DFT results

Q: What does WC give for Zn2PS4 (space group I-42m)?
A: The formation energy per atom is -0.39 eV/atom.

Task: estimate the PBEsol result for Na₂HgCl₄ (space group Cmmm, no. 65).
Answer: formation energy per atom -1.35 eV/atom

Task: estimate the vdW-DF-cx result for HgGa₄Sb₄Te (space group R3m, no. 160) (remark: doubtful: it includes the strain energy of another functional's geometry).
Answer: formation energy per atom -0.09 eV/atom

Q: What does r2SCAN+rVV10 give for PtGaF₆ (space group C2/m, no. 12)?
A: The formation energy per atom is -1.98 eV/atom.

Q: What does HSE06 give for MgSeO₄ (space group I-4, no. 82) (remark: doubtful: it includes the strain energy of another functional's geometry)?
A: The formation energy per atom is -1.47 eV/atom.
When MgSeO4 (phase not stated) is measured, the formation enthalpy is -968.51 kJ/mol (298 K).

Q: What does PET-OMat-S (machine-learned potential) give for Sc₆Co₂NiPt₃ (space group I4mm, no. 107)?
A: The formation energy per atom is -0.81 eV/atom.

Task: estimate the r2SCAN result for ZnVN2 (space group R-3m).
Answer: formation energy per atom -0.50 eV/atom

Q: What does HSE06 give for Mo₂NbSi₂ (space group P4/mbm, no. 127)?
A: The formation energy per atom is -0.39 eV/atom.

Task: estimate the HSE06 result for Ba₂CaB₂Se₄S₂ (space group P-1, no. 2).
Answer: formation energy per atom -1.37 eV/atom

Task: estimate the LDA result for KRb₃SeTe (space group R3m, no. 160).
Answer: formation energy per atom -1.16 eV/atom

Task: estimate the HSE06 result for InGa₅P₃As₃ (space group P3m1, no. 156) (remark: doubtful: it includes the strain energy of another functional's geometry).
Answer: formation energy per atom -0.42 eV/atom

Task: estimate the mBEEF result for LiYSe₂ (space group I4₁/amd, no. 141).
Answer: formation energy per atom -1.86 eV/atom

Task: estimate the PET-OMat-S (machine-learned potential) result for Nb₆PdGa (space group Pm-3, no. 200).
Answer: formation energy per atom -0.17 eV/atom

Q: What does r2SCAN give for Ba₂TaNbO₇ (space group Cm, no. 8)?
A: The formation energy per atom is -3.12 eV/atom.

Q: What does PET-OMat-S (machine-learned potential) give for Mg₅CdPt₄Au₂ (space group I4/mmm, no. 139)?
A: The formation energy per atom is -0.68 eV/atom.

Task: estimate the PET-OMat-S (machine-learned potential) result for BaCu₂In (space group R-3m, no. 166).
Answer: formation energy per atom -0.15 eV/atom